Computed values

Task: estimate the GGA-PBEsol result for AgAl$_5$ (P-1).
Answer: lattice constant a 2.858 Å, unit-cell parameter b 4.875 Å, c lattice constant 7.516 Å, density 4.134 g/cm3 and mean nearest-neighbor separation 2.813 Å

Q: What does r²SCAN give for CdZn$_3$SnO$_6$ (R3m)?
A: The lattice constant a is 3.382 Å, the c lattice constant is 41.86 Å, the density is 6.287 g/cm3 and the mean nearest-neighbor separation is 2.012 Å.

Task: estimate the r²SCAN result for Li$_2$ScGaTe$_4$ (I-4).
Answer: lattice constant a 6.438 Å, c lattice constant 12.39 Å, density 4.132 g/cm3 and mean nearest-neighbor separation 2.695 Å

Q: What does r²SCAN give for Ga2Al3P3Sb2 (Imm2)?
A: The lattice constant a is 4.057 Å, the unit-cell parameter b is 20.28 Å, the c lattice constant is 5.741 Å, the density is 3.915 g/cm3 and the mean nearest-neighbor separation is 2.430 Å.